{"formula": "a-SiO₂ (4.1 OH/nm²)", "case": "etch step (*O)2SiF2 + HF(g) + MeOH(g) → (*O)SiF3 + *OH + CH3OH(g) (HF breaking the Si-O back bond, with MeOH as the proton's relay; once the site has reacted with 1 HF), at the Si atom initially bonded to two F (1.57, 1.58 Å) and two O (1.60, 1.61 Å), 1.61 Å bond cleaved, 1.45 nm² surface cell", "xc": "r²SCAN+rVV10", "remark": "this method missed its lab check on barriers; a higher saddle may lie on the way; one patch of a glass that a learned potential made; one site of one small amorphous model; the surface is metastable, as it has a lower form", "Ea (from the adsorbed state) [eV]": 0.55, "transition-state energy relative to the separated reactants [eV]": -1.08, "energy barrier for the reverse reaction, starting from an intermediate [eV]": 0.28, "effective activation energy Ea,eff (largest rise from any state to any subsequent state, desorption included) [eV]": 0.97}
{"formula": "the aqueous reaction CH3C(O)OOH + SiH(OH)(GeH3)(SiH3) → CH3COOH + Si(OH)2(GeH3)(SiH3)", "case": "undissociated molecules at 1 mol/L in pure water, no explicit solvent", "xc": "DLPNO-CCSD(T)/CBS//B3LYP-D4 plus ωB97M-V/SMD solvation", "remark": "checked against only a few measurements", "reaction free energy at 25 °C [kJ/mol]": -444.6}
{"formula": "bare Cu₂O(111) surface", "case": "ordered monolayer of the carboxylic acid C7H6O2 (R-COOH → RCOO* + H*, R = phenyl, H* on a surface anion), 3.23 molecules/nm², 1 per cell", "xc": "rev-vdW-DF2", "remark": "this kind of calculation missed its lab check; a non-stoichiometric surface may be more stable; protons moved, so the layer isn't quite the equation's product; includes a rearrangement of the surface", "monolayer thickness (top atom of the uncoated surface to top atom of the molecules, excluding H) [Å]": 6.0}
{"formula": "bare Cu(111) slab", "case": "reaction Co(CO)3(NO) → Co(CO)2(NO)* + CO*, 0.88 nm² surface unit cell", "xc": "optB88-vdW//r²SCAN+rVV10", "remark": "r2SCAN+rVV10 missed its lab check on barriers", "activation barrier relative to the adsorbed state [eV]": 0.09, "transition-state energy relative to the separated reactants [eV]": -0.43}
{"formula": "amorphous oxide with a metal composition of In:Ga:Zn = 1:3:2", "case": "O atom (of a hydroxyl; neighbours Zn at 2.13 Å (which has 4 O), In at 2.24 Å (5 O), In at 2.31 Å (5 O); H at 0.974 Å; 0.97 Å from the defect) at interstitial H (charge -1; as a hydroxyl; nearest metals Zn at 2.6 Å, In at 2.6 Å, In at 2.7 Å, Ga at 3.0 Å and Ga at 3.1 Å)", "xc": "HSE06 ΔSCF on r²SCAN geometries", "remark": "a learned potential made the glass; metals trap two of the electrons, and in HSE06 such forms are almost never as stable as charge +1; without the cell's charged background, about 0.2 eV higher per unit of positive charge", "O 1s BE shift vs. mean O BE of the defect-free film [eV]": 1.27}
{"formula": "wurtzite Ga0.75Sc0.25N with Y on 4.17% of the cation sites", "case": "stress-free, one quasi-random Ga34Sc12Y2N48 cell", "xc": "r2SCAN meta-GGA", "remark": "not checked against measurements", "lattice constant a [Å]": 3.302, "c lattice parameter [Å]": 5.217}
{"formula": "gaseous GeCl2(SMe2)⁻", "case": "doublet, in loosely held pieces, anion of: dichloro(dimethyl sulfide)germanium", "xc": "ωB97X-D3(BJ)", "zero point energy (ZPE) [eV]": 2.151}
{"formula": "gaseous Sn(O)H", "case": "name: hydridooxotin", "xc": "CCSD(T)//ωB97X-D3(BJ)", "remark": "not checked against measurements", "VIE [eV]": 9.61, "adiabatic ionization energy (AIE) including structural rearrangement of the cation [eV]": 4.72, "VEA [eV]": 2.36, "electron affinity E(optimized neutral) − E(optimized anion) [eV]": 2.45, "VDE (anion) [eV]": 2.47}
{"formula": "Si-terminated Mo₃Si(110) with one Mo atom 1.5 Å below the surface replaced by Ga", "case": "Ga does not stay on-site when relaxed", "xc": "rev-vdW-DF2", "remark": "this method missed its lab check on pure metals", "E_subst for Ga replacing Mo, with μ(Ga) = E(GaH₃, gas) − (3/2)E(H₂, gas) and μ(Mo) = E(solid Mo) per atom [eV]": -0.87, "segregation energy relative to the equivalent site 4.1 Å below the surface (negative if this site is favored) [eV]": -0.86}
{"formula": "gaseous SiF(NH2)3", "case": "name: triaminofluorosilane", "xc": "binary-encounter-Bethe (BEB) theory on Hartree-Fock orbitals with an ωB97M-V threshold", "remark": "not checked against measurements", "total electron impact ionisation cross-section at 10 eV [Å²]": 0.0491, "total electron impact ionisation cross-section at 12 eV [Å²]": 0.353, "total electron impact ionisation cross-section at 15 eV [Å²]": 1.18, "total electron impact ionisation cross-section at 20 eV [Å²]": 3.02, "total electron impact ionisation cross-section at 30 eV [Å²]": 6.41, "total electron impact ionisation cross-section at 50 eV [Å²]": 9.64}
{"formula": "zinc-blende InP", "case": "cobalt interstitial defect", "xc": "r²SCAN+rVV10", "remark": "a lower state may be missing", "number of unpaired electrons (q = +2)": 3, "number of unpaired electrons (q = +1)": 2, "Co local moment for q = +2 (PAW sphere) [Bohr magnetons]": 2.19, "Co local moment for q = +1 (PAW sphere) [Bohr magnetons]": 1.79}
{"formula": "monoclinic (P21/c) Hf0.5Zr0.5O2 with Pb on 3.12% of the cation sites and compensating vacancies on 1.56% of the O sites", "case": "stress-free, one quasi-random Zr16Hf15PbO63 cell", "xc": "r2SCAN meta-GGA", "remark": "not checked against measurements", "smallest pseudocubic lattice constant [Å]": 5.128, "intermediate pseudo-cubic cell parameter [Å]": 5.227, "longest pseudocubic lattice parameter [Å]": 5.310}
{"formula": "a-HfO₂ (6.7 OH/nm²)", "case": "reaction O-H* + MoO2Br2 → O-MoOBr2(OH)*, 1.19 nm² surface unit cell", "xc": "r²SCAN+rVV10", "remark": "one patch of a glass that a learned potential made", "transition-state Bader charge of the reacting Mo atom [e]": 2.54}
{"formula": "amorphous oxide with a metal composition of In:Ga:Zn = 1:1:4", "case": "Zn atom (bonded to 4 O; 2.73 Å from the defect) at interstitial H (charge -1; as H on metal; nearest metals In at 1.8 Å, Ga at 2.4 Å, Zn at 2.6 Å, Zn at 2.7 Å and Ga at 3.3 Å)", "xc": "LAK on r²SCAN geometries", "remark": "such values missed their lab check; a learned potential made the glass; usually not the lowest form at this charge", "zinc-67 quadrupolar coupling C_Q [MHz]": 28.5}
{"formula": "Ti substituting for Al at the Σ3 (111)[1-10] symmetric tilt grain boundary in RuAl with the CsCl structure", "case": "area per solute atom of 0.62 nm²", "xc": "RPBE", "remark": "not checked against measurements; the fracture surfaces are metastable", "Rice-Wang ΔW_sep per solute, most favorable free-surface site on either side of the fracture (< 0 embrittling) [eV]": -0.31}
{"formula": "Ti(HCl)CpNCl adsorbed on N/Ti-terminated TiN(100)", "xc": "rev-vdW-DF2", "remark": "some starts fell apart, so it may be short-lived", "Cl–H bond length in the adsorbate [Å]": 1.34, "Ti–N bond length in the adsorbate [Å]": 1.74}